Computed values

r2SCAN meta-GGA gives a free-standing 1.07 nm thick (100) film of Cu [Fm-3m] (6 atomic layers, with 7.8 H atoms/nm² adsorbed in an ordered layer on the top face) a height of H above the film's highest atom of 0.56 Å and a shortest distance from adsorbed H to Cu of 1.87 Å.